{"compound": "cobalt aluminum boride Co10AlB3", "space_group": "No. 225", "system": "(110)-oriented surface", "method": "r2SCAN", "surface energy [J/m²]": 2.53}
{"compound": "titanium tantalum germanide Ti4TaGe3", "space_group": "No. 140", "system": "(001)-oriented surface", "method": "r2SCAN", "surface energy [J/m²]": 1.89}
{"compound": "barium strontium scandium oxide Ba24Sr11ScO36", "space_group": "No. 25", "system": "(110)-oriented surface", "method": "r2SCAN", "surface energy [J/m²]": 0.40}
{"compound": "ordered Zr0.5Ti0.5Zn", "space_group": "No. 123", "system": "(201)-oriented surface", "method": "r2SCAN", "surface energy [J/m²]": 2.09}
{"compound": "titanium boride TiB", "space_group": "No. 62", "system": "(210)-oriented surface", "method": "r2SCAN", "surface energy [J/m²]": 2.88}
{"compound": "intermetallic BaPd3Sn", "space_group": "No. 74", "system": "(101)-oriented surface", "method": "r2SCAN", "surface energy [J/m²]": 0.96}
{"compound": "Bi2O2Se", "space_group": "No. 139", "system": "(001)-oriented surface", "method": "r2SCAN", "remark": "may be polar", "surface energy [J/m²]": 1.49}
{"compound": "chalcopyrite MgSiN2", "system": "(110)-oriented surface", "method": "r2SCAN", "surface energy [J/m²]": 2.26}
{"compound": "titanium nickel germanide Ti2Ni3Ge", "space_group": "No. 194", "system": "(20-23)-oriented surface", "method": "r2SCAN", "surface energy [J/m²]": 2.17}
{"compound": "titanium aluminum carbide Ti5Al2C3", "space_group": "No. 166", "system": "(01-12)-oriented surface", "method": "r2SCAN", "surface energy [J/m²]": 2.10}
{"compound": "Ca4Mg3H14", "space_group": "P-62m", "system": "(0001) surface", "method": "r2SCAN", "surface energy [J/m²]": 0.71}
{"compound": "ordered CdSe0.2S0.8", "space_group": "No. 160", "system": "(11-20)-oriented surface", "method": "r2SCAN+rVV10", "surface energy [J/m²]": 0.55}
{"compound": "intermetallic Mg2Rh3Bi", "space_group": "No. 164", "system": "(0001)-oriented surface", "method": "r2SCAN", "surface energy [J/m²]": 1.38}
{"compound": "lanthanum platinum silicide LaPtSi", "space_group": "No. 198", "system": "(502)-oriented surface", "method": "r2SCAN", "surface energy [J/m²]": 1.27}
{"compound": "YIn2Sn", "space_group": "P4/mmm", "system": "(001) surface", "method": "r2SCAN", "surface energy [J/m²]": 0.71}
{"compound": "Heusler InAg2La", "system": "(311)-oriented surface", "method": "r2SCAN", "surface energy [J/m²]": 0.97}
{"compound": "intermetallic Ce2FeRu3", "space_group": "No. 166", "system": "(01-15)-oriented surface", "method": "r2SCAN+rVV10", "surface energy [J/m²]": 1.95}
{"compound": "Pd4Te", "space_group": "Fdd2", "system": "(150) surface", "method": "r2SCAN", "surface energy [J/m²]": 1.09}
{"compound": "CuGaSeS", "space_group": "I212121", "system": "(102) surface", "method": "r2SCAN", "surface energy [J/m²]": 0.52}
{"compound": "zinc manganese sulfide ZnMn4S8", "space_group": "No. 166", "system": "(01-12)-oriented surface", "method": "r2SCAN", "surface energy [J/m²]": 0.35}
{"compound": "zirconium gallium carbide Zr5Ga2C3", "space_group": "No. 166", "system": "(0001)-oriented surface", "method": "r2SCAN+rVV10", "surface energy [J/m²]": 2.20}
{"compound": "thorium molybdenum silicide ThMoSi2", "space_group": "No. 62", "system": "(011)-oriented surface", "method": "r2SCAN+rVV10", "surface energy [J/m²]": 1.97}
{"compound": "Ca3CuAg", "space_group": "Pmc21", "system": "(101) surface", "method": "r2SCAN+rVV10", "surface energy [J/m²]": 0.80}
{"compound": "copper zirconium telluride Cu4ZrTe4", "space_group": "No. 121", "system": "(101)-oriented surface", "method": "r2SCAN+rVV10", "surface energy [J/m²]": 0.60}
{"compound": "Al3GaCdSb4Se", "space_group": "No. 160", "system": "(11-23)-oriented surface", "method": "r2SCAN+rVV10", "remark": "may be polar", "surface energy [J/m²]": 0.81}
{"compound": "SnCd7Mg8Te4Se12", "space_group": "No. 1", "system": "(131)-oriented surface", "method": "r2SCAN", "surface energy [J/m²]": 0.38}
{"compound": "intermetallic ZrTc2", "space_group": "No. 194", "system": "(20-21)-oriented surface", "method": "r2SCAN", "surface energy [J/m²]": 2.72}
{"compound": "MoPt2-type Pt2V", "space_group": "No. 71", "system": "(013)-oriented surface", "method": "r2SCAN", "surface energy [J/m²]": 2.07}
{"compound": "bismuth cadmium oxide Bi3Cd5O12", "space_group": "No. 189", "system": "(10-10)-oriented surface", "method": "r2SCAN", "surface energy [J/m²]": 0.59}
{"compound": "ordered AlSb0.75As0.25", "space_group": "No. 215", "system": "(110)-oriented surface", "method": "r2SCAN+rVV10", "surface energy [J/m²]": 0.78}
{"compound": "TiFeNi14", "space_group": "P4/mmm", "system": "(201) surface", "method": "r2SCAN", "surface energy [J/m²]": 2.43}
{"compound": "yttrium silver zinc sulfide Y16AgZn7S32", "space_group": "No. 215", "system": "(110)-oriented surface", "method": "r2SCAN", "surface energy [J/m²]": 0.74}